DFT results

According to MS-PBEl, Pb4BeS3Se2 (#139) (remark: doubtful: it includes the strain energy of another functional's geometry) has a ΔE_f of -0.38 eV/atom.

At the PBEsol level, Sc4AlC2Pb (#187) shows a ΔE_f of -0.57 eV/atom.